DFT results

- InAs₃O₉ (P1̄): DFT (r2SCAN) rigidity modulus 19 GPa, modulus of elasticity 42 GPa
- larnite (Ca₂SiO₄): DFT (r2SCAN) rigidity modulus 56 GPa, modulus of elasticity 145 GPa; vs experimental value: Ca2SiO4 (phase not stated): Young's modulus = 140 GPa
- Cs₂AgVS₄ (Fddd): DFT (r2SCAN) rigidity modulus 7 GPa, modulus of elasticity 19 GPa
- WGe (P4/mmm): DFT (r2SCAN) rigidity modulus 145 GPa, modulus of elasticity 357 GPa
- Cs₂NdYTe₄ (P2/m): DFT (r2SCAN) rigidity modulus 17 GPa, modulus of elasticity 42 GPa
- LiAgSiS3 (P21/c): r2SCAN+rVV10 rigidity modulus 13 GPa, modulus of elasticity 36 GPa
- AcRuSi (P4/nmm): DFT (r2SCAN) rigidity modulus 37 GPa, modulus of elasticity 89 GPa
- PbCd₅O₄(BO₃)₂ (Pnma): DFT (r2SCAN) rigidity modulus 40 GPa, modulus of elasticity 109 GPa
- YPt5Si (P4/mmm): DFT (r2SCAN) rigidity modulus 77 GPa, modulus of elasticity 204 GPa
- Ba₉Sc₂Hf₆O₂₃F₂ (I4/mmm): DFT (r2SCAN) rigidity modulus 80 GPa, modulus of elasticity 202 GPa
- TiCoAs (P6̄2m): DFT (r2SCAN) rigidity modulus 97 GPa, modulus of elasticity 247 GPa
- Sr₂Ir₂Zn (P3̄m1): r2SCAN+rVV10 rigidity modulus 21 GPa, modulus of elasticity 55 GPa
- Li₆MgTe₄ (P4̄m2): DFT (r2SCAN) rigidity modulus 18 GPa, modulus of elasticity 45 GPa
- Sc₃O₄ (Cmcm): DFT (r2SCAN) rigidity modulus 103 GPa, modulus of elasticity 262 GPa
- Cu₂ReBr₆ (P3̄): r2SCAN+rVV10 rigidity modulus 9 GPa, modulus of elasticity 23 GPa
- ScTaC (F4̄3m): DFT (r2SCAN) rigidity modulus 72 GPa, modulus of elasticity 185 GPa
- TiNb₂S₉ (P2₁/m): r2SCAN+rVV10 rigidity modulus 28 GPa, modulus of elasticity 70 GPa
- PtPbBi (P-62m): DFT (r2SCAN) rigidity modulus 14 GPa, modulus of elasticity 39 GPa
- Hf₃TaC₄ (Cmmm): DFT (r2SCAN) rigidity modulus 216 GPa, modulus of elasticity 511 GPa
- Hf₃Au₄Sn₄ (Pmn2₁): DFT (r2SCAN) rigidity modulus 37 GPa, modulus of elasticity 99 GPa
- Sn2Te3 (R-3m): DFT (PBEsol) rigidity modulus 10 GPa, modulus of elasticity 28 GPa
- Li₃In₃GeTe₄Se₄ (P4̄): r2SCAN+rVV10 rigidity modulus 12 GPa, modulus of elasticity 31 GPa
- ZnSc₅GaAl₄O₁₆ (C2/m): DFT (r2SCAN) rigidity modulus 92 GPa, modulus of elasticity 239 GPa
- PdHf₁₅O₃₂ (P1): DFT (r2SCAN) rigidity modulus 101 GPa, modulus of elasticity 264 GPa